According to HSE06@PBE, the (010) surface of LiInSe2 (space group Pna21) (4.2 Å film) has an ionization potential of 6.80 eV.